Calculated properties

Crystal; Space group; System; Method; Theoretical Eg [eV]
Cu₅AuAg₂In₆Sn₂; Fmm2, No. 42; +1.2% isotropic strain within the (010) plane; BEEF-vdW; 0.00